First-principles data

With r2SCAN meta-GGA, we obtain for a Zn atom (bonded to 4 O; 2.41 Å from the defect) at an O vacancy (charge +2; the missing O was bonded to 2 In and 2 Zn; nearest metals In at 2.0 Å, Zn at 2.4 Å, In at 2.5 Å, Zn at 3.2 Å and Zn at 3.3 Å) in amorphous In-Ga-Zn-O (In:Ga:Zn = 1:1:2) (remark: not checked against measurements; a learned potential made the glass; includes a lasting rearrangement of the glass; without the cell's charged background, about 0.2 eV higher per unit of positive charge; with the core hole its sign may differ) an initial-state chemical shift of the Zn 1s binding energy from its mean in the defect-free film of 0.55 eV and an initial-state Zn 1s core-level shift (CLS) from the same atom's binding energy in the pristine structure of 0.54 eV. Calculations on a Zn atom (bonded to 3 O and 1 H; to 4 O without the defect; 1.77 Å from the defect) at an O vacancy holding one H (charge +1; as H on metal; the missing O was bonded to 1 Ga and 2 Zn; nearest metals Ga at 1.9 Å, Zn at 2.0 Å, Zn at 2.3 Å, In at 3.0 Å and Ga at 3.4 Å) in amorphous In-Ga-Zn oxide (In:Ga:Zn = 5:1:3) with r2SCAN meta-GGA (remark: not checked against measurements; a learned potential made the glass; without the cell's charged background, about 0.2 eV higher per unit of positive charge; with the core hole its sign may differ) yield an initial-state chemical shift of the Zn 1s binding energy from its mean in the defect-free film of 0.80 eV and an initial-state Zn 1s core-level shift (CLS) from the same atom's binding energy in the pristine structure of 0.93 eV. With r2SCAN meta-GGA, we obtain for a Zn atom (bonded to 4 O; 3.51 Å from the defect) at interstitial H (charge -1; as H on metal; nearest metals Ga at 1.6 Å, Zn at 2.4 Å, Ga at 3.3 Å, Zn at 3.4 Å and Zn at 3.5 Å) in amorphous InGaZnO4 of low density (4.75 g/cm³) (remark: not checked against measurements; a learned potential made the glass; usually not the lowest form at this charge; without the cell's charged background, about 0.2 eV higher per unit of positive charge; with the core hole its sign may differ) an initial-state chemical shift of the Zn 1s binding energy from its mean in the defect-free film of -0.65 eV and an initial-state Zn 1s core-level shift (CLS) from the same atom's binding energy in the pristine structure of -0.13 eV. Calculations on a Zn atom (bonded to 4 O; 3.81 Å from the defect) at interstitial H (charge -1; as a hydroxyl; nearest metals Zn at 2.4 Å, Zn at 2.4 Å, Zn at 2.6 Å, Zn at 2.6 Å and Zn at 2.7 Å) in amorphous gallium-zinc oxide (1:5 Ga:Zn) with r2SCAN meta-GGA (remark: not checked against measurements; a learned potential made the glass; metals trap two of the electrons, and in HSE06 such forms are almost never as stable as charge +1; includes a lasting rearrangement of the glass; without the cell's charged background, about 0.2 eV higher per unit of positive charge; with the core hole its sign may differ) yield an initial-state chemical shift of the Zn 1s binding energy from its mean in the defect-free film of 0.33 eV and an initial-state Zn 1s core-level shift (CLS) from the same atom's binding energy in the pristine structure of -0.27 eV. Calculations on a Zn atom (bonded to 4 O; 3.99 Å from the defect) at interstitial H (charge -1; as H on metal; nearest metals Zn at 1.6 Å, Zn at 1.9 Å, Zn at 2.6 Å, Zn at 2.8 Å and Zn at 2.9 Å) in amorphous In-Ga-Zn-O (In:Ga:Zn = 1:1:4) with r2SCAN meta-GGA (remark: not checked against measurements; a learned potential made the glass; usually not the lowest form at this charge; includes a lasting rearrangement of the glass; without the cell's charged background, about 0.2 eV higher per unit of positive charge; with the core hole its sign may differ) yield an initial-state chemical shift of the Zn 1s binding energy from its mean in the defect-free film of -0.19 eV and an initial-state Zn 1s core-level shift (CLS) from the same atom's binding energy in the pristine structure of -0.18 eV. Calculations on a Zn atom (bonded to 3 O; to 4 O without the defect; 2.65 Å from the defect) at an O vacancy (charge 0; the missing O was bonded to 2 Ga and 1 Zn; nearest metals Ga at 1.5 Å, Ga at 1.8 Å, Zn at 2.7 Å, Ga at 3.4 Å and Zn at 3.5 Å) in amorphous In-Ga-Zn oxide (In:Ga:Zn = 1:3:2) with r2SCAN meta-GGA (remark: not checked against measurements; a learned potential made the glass; with the core hole its sign may differ) yield an initial-state chemical shift of the Zn 1s binding energy from its mean in the defect-free film of 0.38 eV and an initial-state Zn 1s core-level shift (CLS) from the same atom's binding energy in the pristine structure of 0.70 eV. With r2SCAN meta-GGA, we obtain for a Zn atom (bonded to 4 O; 3.92 Å from the defect) at an O vacancy (charge +2; the missing O was bonded to 4 In; nearest metals In at 2.1 Å, In at 2.2 Å, In at 2.6 Å, In at 2.9 Å and In at 3.5 Å) in amorphous In-Ga-Zn-O (In:Ga:Zn = 2:1:1) (remark: not checked against measurements; a learned potential made the glass; without the cell's charged background, about 0.2 eV higher per unit of positive charge; with the core hole its sign may differ) an initial-state chemical shift of the Zn 1s binding energy from its mean in the defect-free film of -0.51 eV and an initial-state Zn 1s core-level shift (CLS) from the same atom's binding energy in the pristine structure of -0.02 eV. With r2SCAN meta-GGA, we obtain for a Zn atom (bonded to 4 O; 3.41 Å from the defect) at an O vacancy holding one H (charge -1; as H on metal; the missing O was bonded to 2 Ga and 2 Zn; nearest metals Ga at 1.1 Å, Ga at 1.7 Å, Zn at 2.5 Å, Ga at 3.2 Å and Zn at 3.4 Å) in amorphous gallium-zinc oxide (2:1 Ga:Zn) (remark: not checked against measurements; a learned potential made the glass; metals trap two of the electrons, and in HSE06 such forms are almost never as stable as charge +1; includes a lasting rearrangement of the glass; without the cell's charged background, about 0.2 eV higher per unit of positive charge; with the core hole its sign may differ) an initial-state chemical shift of the Zn 1s binding energy from its mean in the defect-free film of 0.06 eV and an initial-state Zn 1s core-level shift (CLS) from the same atom's binding energy in the pristine structure of 0.08 eV. Calculations on a Zn atom (with a share of the trapped electrons; neighbours O at 1.94, 2.03 and 2.07 Å; nearest metal Zn at 2.59 Å; 4.35 Å from the defect) at interstitial H (charge -1; as a hydroxyl; nearest metals Zn at 2.3 Å, Zn at 2.4 Å, Ga at 2.6 Å, Ga at 2.6 Å and Ga at 2.9 Å) in amorphous gallium-zinc oxide (1:2 Ga:Zn) with r2SCAN meta-GGA (remark: not checked against measurements; a learned potential made the glass; metals trap two of the electrons, and in HSE06 such forms are almost never as stable as charge +1; without the cell's charged background, about 0.2 eV higher per unit of positive charge; with the core hole its sign may differ) yield an initial-state chemical shift of the Zn 1s binding energy from its mean in the defect-free film of 0.71 eV and an initial-state Zn 1s core-level shift (CLS) from the same atom's binding energy in the pristine structure of 0.74 eV. Calculations on a Zn atom (bonded to 4 O; 3.20 Å from the defect) at interstitial H (charge +1; as a hydroxyl; nearest metals Zn at 2.5 Å, Zn at 2.6 Å, In at 2.8 Å, Zn at 2.9 Å and Zn at 3.0 Å) in amorphous In-Ga-Zn-O (In:Ga:Zn = 2:1:2) with r2SCAN meta-GGA (remark: not checked against measurements; a learned potential made the glass; without the cell's charged background, about 0.2 eV higher per unit of positive charge; with the core hole its sign may differ) yield an initial-state chemical shift of the Zn 1s binding energy from its mean in the defect-free film of 0.41 eV and an initial-state Zn 1s core-level shift (CLS) from the same atom's binding energy in the pristine structure of -0.02 eV. Calculations on a Zn atom (neighbours O at 1.87, 1.94, 1.94 and 2.08 Å; nearest metal Zn at 2.68 Å) in amorphous In-Zn oxide (In:Zn = 1:5) (defect-free, quenched sample 1) with r2SCAN meta-GGA (remark: not checked against measurements; a learned potential made the glass) yield an initial-state chemical shift of the Zn 1s binding energy from its mean in the defect-free film of -0.13 eV. With r2SCAN meta-GGA, we obtain for a Zn atom (bonded to 4 O; 3.38 Å from the defect) at an O vacancy (charge 0; the missing O was bonded to 2 In and 1 Zn; nearest metals Zn at 1.6 Å, In at 1.9 Å, In at 2.3 Å, Zn at 2.7 Å and Zn at 3.1 Å) in amorphous indium-zinc oxide (1:3 In:Zn) (remark: not checked against measurements; a learned potential made the glass; it may ionize in a larger cell; with the core hole its sign may differ) an initial-state chemical shift of the Zn 1s binding energy from its mean in the defect-free film of 0.19 eV and an initial-state Zn 1s core-level shift (CLS) from the same atom's binding energy in the pristine structure of 0.01 eV. Calculations on a Zn atom (bonded to 4 O; 3.47 Å from the defect) at an O vacancy (charge 0; the missing O was bonded to 1 In, 1 Ga and 2 Zn; nearest metals Ga at 1.5 Å, In at 2.0 Å, Zn at 2.1 Å, Zn at 2.8 Å and Zn at 2.9 Å) in amorphous In-Ga-Zn-O (In:Ga:Zn = 5:1:6) with r2SCAN meta-GGA (remark: not checked against measurements; a learned potential made the glass; with the core hole its sign may differ) yield an initial-state chemical shift of the Zn 1s binding energy from its mean in the defect-free film of -0.03 eV and an initial-state Zn 1s core-level shift (CLS) from the same atom's binding energy in the pristine structure of -0.03 eV. Calculations on a Zn atom (bonded to 4 O; 2.40 Å from the defect) at interstitial H (charge +1; as a hydroxyl; nearest metals Zn at 2.4 Å, Zn at 2.5 Å, Zn at 2.6 Å, Zn at 2.8 Å and Zn at 2.9 Å) in amorphous In-Ga-Zn-O (In:Ga:Zn = 1:3:6) with r2SCAN meta-GGA (remark: not checked against measurements; a learned potential made the glass; includes a lasting rearrangement of the glass; without the cell's charged background, about 0.2 eV higher per unit of positive charge; with the core hole its sign may differ) yield an initial-state chemical shift of the Zn 1s binding energy from its mean in the defect-free film of -0.17 eV and an initial-state Zn 1s core-level shift (CLS) from the same atom's binding energy in the pristine structure of -0.14 eV. Calculations on a Zn atom (bonded to 4 O; 3.65 Å from the defect) at an O vacancy holding one H (charge +1; as H on metal; the missing O was bonded to 3 In and 1 Zn; nearest metals Zn at 2.1 Å, In at 2.1 Å, In at 2.6 Å, In at 3.1 Å and In at 3.2 Å) in amorphous indium-zinc oxide (1:2 In:Zn) with r2SCAN meta-GGA (remark: not checked against measurements; a learned potential made the glass; without the cell's charged background, about 0.2 eV higher per unit of positive charge; with the core hole its sign may differ) yield an initial-state chemical shift of the Zn 1s binding energy from its mean in the defect-free film of -0.11 eV and an initial-state Zn 1s core-level shift (CLS) from the same atom's binding energy in the pristine structure of 0.03 eV. Calculations on a Zn atom (bonded to 4 O; 3.81 Å from the defect) at interstitial H (charge -1; as a hydroxyl; nearest metals Zn at 2.6 Å, In at 2.7 Å, In at 2.8 Å, In at 3.0 Å and Ga at 3.2 Å) in amorphous In-Ga-Zn-O (In:Ga:Zn = 2:2:1) with r2SCAN meta-GGA (remark: not checked against measurements; a learned potential made the glass; metals trap two of the electrons, and in HSE06 such forms are almost never as stable as charge +1; includes a lasting rearrangement of the glass; without the cell's charged background, about 0.2 eV higher per unit of positive charge; with the core hole its sign may differ) yield an initial-state chemical shift of the Zn 1s binding energy from its mean in the defect-free film of -0.40 eV and an initial-state Zn 1s core-level shift (CLS) from the same atom's binding energy in the pristine structure of -0.11 eV. With r2SCAN meta-GGA, we obtain for a Zn atom (bonded to 4 O; to 5 O without the defect; 2.72 Å from the defect) at an O vacancy (charge +2; the missing O was bonded to 1 In, 1 Ga and 2 Zn; nearest metals Zn at 2.1 Å, In at 2.5 Å, Ga at 2.6 Å, Zn at 2.7 Å and Zn at 3.5 Å) in amorphous In-Ga-Zn oxide (In:Ga:Zn = 4:2:3) (remark: not checked against measurements; a learned potential made the glass; includes a lasting rearrangement of the glass; without the cell's charged background, about 0.2 eV higher per unit of positive charge; with the core hole its sign may differ) an initial-state chemical shift of the Zn 1s binding energy from its mean in the defect-free film of -0.34 eV and an initial-state Zn 1s core-level shift (CLS) from the same atom's binding energy in the pristine structure of -0.20 eV. With r2SCAN meta-GGA, we obtain for a Zn atom (bonded to 4 O; 2.43 Å from the defect) at an O vacancy (charge 0; the missing O was bonded to 1 In, 1 Ga and 2 Zn; nearest metals Ga at 1.7 Å, In at 1.9 Å, Zn at 2.4 Å, Zn at 2.9 Å and Zn at 2.9 Å) in amorphous In-Ga-Zn-O (In:Ga:Zn = 3:1:2) (remark: not checked against measurements; a learned potential made the glass; includes a lasting rearrangement of the glass; with the core hole its sign may differ) an initial-state chemical shift of the Zn 1s binding energy from its mean in the defect-free film of 0.41 eV and an initial-state Zn 1s core-level shift (CLS) from the same atom's binding energy in the pristine structure of 0.26 eV. With r2SCAN meta-GGA, we obtain for a Zn atom (bonded to 4 O; 3.26 Å from the defect) at interstitial H (charge -1; as H on metal; nearest metals Ga at 1.5 Å, Ga at 2.7 Å, In at 2.8 Å, Ga at 3.0 Å and Ga at 3.0 Å) in amorphous In-Ga-Zn-O (In:Ga:Zn = 1:2:1) (remark: not checked against measurements; a learned potential made the glass; usually not the lowest form at this charge; includes a lasting rearrangement of the glass; without the cell's charged background, about 0.2 eV higher per unit of positive charge; with the core hole its sign may differ) an initial-state chemical shift of the Zn 1s binding energy from its mean in the defect-free film of -0.21 eV and an initial-state Zn 1s core-level shift (CLS) from the same atom's binding energy in the pristine structure of 0.10 eV.